Calculated properties

compound  system  method  result
hydroxylated monoclinic HfO2(-111) with 2.3 terminal and 2.3 bridging OH/nm²  reaction (O)2Hf(C5H5)(NMe2)* + H2O → (O)2Hf(C5H5)(OH)* + HNMe2 (co-reactant's ligand exchange; following O-H* + HfCp(NMe2)3 → O-Hf(C5H5)(NMe2)2* + HNMe2 and then O-H* + O-Hf(C5H5)(NMe2)2* → (O)2Hf(C5H5)(NMe2)* + HNMe2; the grafted Hf is bonded to three O of the surface), periodic surface cell, 1.31 nm²  r²SCAN+rVV10  R(Hf-O) in the transition-state geometry, new bond 2.16 Å; R(H-O) in the transition-state geometry, new bond 0.97 Å; R(H-N) in the transition-state geometry, new bond 3.10 Å; R(O-H) in the transition-state geometry, shorter of the two bonds broken 0.97 Å; TS bond length of the longer of the two O–H bonds that are cleaved 2.56 Å; R(Hf-N) in the transition-state geometry, shorter of the two bonds broken 2.22 Å
α-cristobalite SiO2(101) with 4.9 single silanols per nm²  reaction O-Hf(C5H5)(NMe2)(OH)* + H2O → O-Hf(C5H5)(OH)2* + HNMe2 (co-reactant's ligand exchange; following O-H* + HfCp(NMe2)3 → O-Hf(C5H5)(NMe2)2* + HNMe2 and then O-Hf(C5H5)(NMe2)2* + H2O → O-Hf(C5H5)(NMe2)(OH)* + HNMe2; the grafted Hf is bonded to one O of the surface), 1.63 nm² cell  r²SCAN+rVV10  R(Hf-O) in the transition-state geometry, new bond 2.24 Å; R(H-O) in the transition-state geometry, new bond 1.76 Å; R(H-N) in the transition-state geometry, new bond 1.55 Å; R(O-H) in the transition-state geometry, shorter of the two bonds broken 0.98 Å; TS bond length of the longer of the two O–H bonds that are cleaved 1.07 Å; d(Hf–N) at the TS (bond cleaved) 2.20 Å